Computed values

| Compound | Space group | Functional | POP share of the total hole scattering rate at 600 K (pure crystal) [%] | Best-to-worst-axis S²σ ratio at 600 K from AMSET, at the hole concentration that maximises the best-axis S²σ | p-type PF_max (AMSET, best axis, 600 K) [μW/(cm K²)] | AMSET electrical conductivity at 600 K for a hole concentration of 10¹⁹ cm⁻³ [S/cm] | μh (p = 10¹⁹ cm⁻³, 600 K, AMSET) [cm²/(V s)] |
|---|---|---|---|---|---|---|---|
| chalcopyrite BeSiAs2 | - | AMSET without the carriers' screening of phonons (r2SCAN's bands fitted to HSE06's, with spin-orbit coupling) | 79 | 1.0 | 44.8 | 147 | 92 |
| tetragonal Cu2InAlTe4 | I-4, tetragonal | AMSET without the carriers' screening of phonons (r2SCAN's bands fitted to HSE06's, with spin-orbit coupling) | 92 | 1.0 | 24.5 | 84 | 52 |
| monoclinic Ba4Cu2O7 | P21/c, monoclinic | AMSET without the carriers' screening of phonons (r2SCAN's bands fitted to HSE06's, with spin-orbit coupling) | 97 | 2.5 | 2.4 | 1 | 0.0 |
| monoclinic Ga2AlTe3 | C2/m, monoclinic | AMSET without the carriers' screening of phonons (r2SCAN's bands fitted to HSE06's, with spin-orbit coupling) | 88 | 3.9 | 18.6 | 21 | 13 |
| HgZnTe2 | I-42d | AMSET without the carriers' screening of phonons (r2SCAN's bands fitted to HSE06's, with spin-orbit coupling) | 93 | 1.0 | 12.5 | 45 | 28 |
| rhombohedral aluminium sulfide (Al2S3) | R-3c, rhombohedral | AMSET without the carriers' screening of phonons (r2SCAN's bands fitted to HSE06's, with spin-orbit coupling) | 97 | 1.6 | 15.5 | 11 | 7 |